MgCdZn5Se7 (space group R3m)
functional: r2SCAN meta-GGA
CBM effective mass: 0.13 mₑ

gallium orthovanadate (space group I-4)
functional: GAM
CBM effective mass: 1.88 mₑ

Rb2TeBr5Cl (space group I4)
functional: r²SCAN+D3(BJ)-ATM
CBM effective mass: 0.49 mₑ

Al3NPAs (space group P3m1)
functional: HSE06 hybrid DFT
remark: doubtful: the gap is so narrow that the bands may be inverted
CBM effective mass: 0.16 mₑ

CsNaHgTe2 (space group I-4m2)
functional: TASK
CBM effective mass: 0.22 mₑ

Cs2TlCl3 (space group Immm)
functional: r²SCAN+SOC
CBM effective mass: 1.00 mₑ

CsRbLi2S2 (space group P4mm)
functional: r²SCAN+D3(BJ)-ATM
remark: doubtful
CBM effective mass: 0.67 mₑ

In3Ga4P6As (space group R3m)
functional: HLE16
CBM effective mass: 0.11 mₑ